First-principles data

rev-vdW-DF2 predicts that the band of the O-H stretch of hydrogen-bonded OH bonded to Si (one mode per cell) at the reacting site before the step O-H* + O-Hf(OMe)3* → (O)2Hf(OMe)2* + MeOH (earlier: Hf(OMe)4 monomer binds at O-H and loses OMe as MeOH) on amorphous SiO2 with a surface OH density of 4.1 nm⁻² (1.5 nm² cell) (remark: one small patch, and a learned potential made the glass) has a mean bond length ⟨r⟩ of the stretching bonds of 1.001 Å.